First-principles data

Compound & Symmetry & Method & Result \\
\hline
monoclinic NbVCl$_4$F$_2$ & C2/m, no. 12 & r2SCAN+U & crystal density 3.06 g/cm³ \\
cubic MgMnNiGa & F$\bar{4}$3m, no. 216 & r2SCAN meta-GGA & crystal density 6.10 g/cm³; cohesive energy (E$_{coh}$) 3.27 eV per atom; DOS at the Fermi level 0.48 per eV per atom \\